Calculated properties

Task: estimate the PBEsol result for a neutral vacant Fe site in MnP-type FeP (32-atom host supercell).
Answer: mean radial displacement of the defect's first coordination shell (positive outward) -0.029 Å and maximum displacement of a host atom from its unrelaxed position 0.088 Å

Q: What does PBE give for a neutral Al vacancy (next to 3 As and 1 Sb) in Al4As3Sb (Amm2) (32-atom cell)?
A: The mean radial displacement of the defect's first coordination shell (positive outward) is -0.233 Å and the maximum displacement of a host atom from its unrelaxed position is 0.677 Å.